DFT results

* wurtzite AlN [P6_3mc], substitutional Co on the Al site, charge -1, spin 3/2, about C3v symmetry, nucleus: Al with 4 N at 1.84 to 1.91 Å, 3.06 Å from the atom with the most spin, mean of 3 alike: PBEsol on HSE06 geometries ²⁷Al quadrupolar coupling constant -4.51 MHz, spin density integrated over the atom's Voronoi cell 0.006 electrons